Compound & Case & Functional & Remark & Quadrupole coupling C_Q of ¹¹⁵In [MHz] \\
\hline
amorphous In-Ga mixed oxide with a molar In-to-Ga ratio of 3:1 & In atom (bonded to 6 O at 2.08 to 2.60 Å), defect-free, melt-quenched sample 5 & LAK on r²SCAN geometries & such values missed their lab check, which had only other elements; a learned potential made the glass & -216 \\
amorphous In-Ga oxide (In:Ga = 1:5) & In atom (bonded to 6 O at 2.07 to 2.55 Å), defect-free, quenched sample 5 & r²SCAN with semicore states & such values missed their lab check, which had only other elements; a learned potential made the glass & -272 \\
amorphous In-Zn mixed oxide with a molar In-to-Zn ratio of 1:5 & In atom (bonded to 6 O at 2.14 to 2.30 Å), defect-free, melt-quenched sample 4 & r²SCAN with semicore states & such values missed their lab check, which had only other elements; a learned potential made the glass & -96 \\
amorphous In-Ga-Zn-O (In:Ga:Zn = 2:3:1) & In atom (bonded to 6 O; 2.66 Å from the defect) at interstitial H (charge +1; as a hydroxyl; nearest metals Ga at 2.6 Å, In at 2.7 Å, In at 2.7 Å, Zn at 3.2 Å and Ga at 3.2 Å) & LAK on r²SCAN geometries & such values missed their lab check, which had only other elements; a learned potential made the glass; includes a lasting rearrangement of the glass & 118 \\